When an N dangling bond (backed by two Si and one Ga) near the interface of Si3N4 on the polar faces of Al0.25Ga0.75N (1.5 Å into the amorphous Si3N4 from interface 1, the metal face, (0001), of Al0.25Ga0.75N against Si3N4, total charge 0, reaction: N• + H2 → N-H + H) is calculated with LC-ωPBE (remark: one path at one site in one model; the bonds that change differ from those named; the released atom ends up bonded, not free; not checked against measurements), the energy change from the isolated neutral dangling bond and gaseous H2 to the final state is -1.57 eV and the ΔE of reaction, isolated reactants to isolated products is -0.62 eV.
We ran harmonic transition-state theory on r2SCAN+rVV10//rev-vdW-DF2 on the reaction Mo((CH3)3CN)2N* → Mo((CH3)3CN)2* + N* on Mo/N-terminated β-Mo2N(001) (remark: the same calculation in rev-vdW-DF2 missed its lab check on barriers; the program warned about an electronic state) and found that its log10 of the forward rate coefficient in s⁻¹ at 200 °C is 5.1, its log10 of the forward rate coefficient in s⁻¹ at 300 °C is 6.6, its log10 of the forward rate coefficient in s⁻¹ at 400 °C is 7.7 and its log10(k_rev/s⁻¹) at 300 °C, per site at unit coverages is 1.2.
We ran DFT (PBEsol) on monoclinic (P21/c) HfO2 with Sc on 12.5% of the cation sites and compensating vacancies on 3.12% of the O sites (stress-free, one quasi-random Hf28Sc4O62 cell) and found that its one third of the trace of the static dielectric tensor at fixed strain is 17.8, its smallest principal static relative permittivity, strain-clamped is 15.2, its middle principal static relative permittivity at fixed strain is 18.5 and its highest principal static k value at fixed strain is 19.5.
We ran PBEsol on HSE06 geometries on Ti on Zr's site in monoclinic ZrO2 (space group P21/c) (charge +2, spin 1, about C1 symmetry) (remark: a lower, rearranged state exists) and found that its total net spin on oxygen atoms is 2.10 electrons, its total net spin on titanium atoms is -0.05 electrons and its total net spin on zirconium atoms is -0.05 electrons.